Simulation summary

[r²SCAN+SOC] Pd3S (space group Cmcm), (100) surface, 11.0 Å film: work function = 4.15 eV
[r2SCAN meta-GGA] TaW2S3Se3 (space group Cm), two-dimensional crystal, N = 3 layers (remark: doubtful): work function = 5.34 eV
[GGA-PBEsol] BaMnAs2O8(100) surface (space group C2/m), d_slab = 4.0 Å (remark: not the ground state; doubtful): work function = 6.46 eV
[rev-vdW-DF2] kotulskite (PdTe) (space group P63/mmc), (10-10) surface, 14.4 Å film: work function = 4.95 eV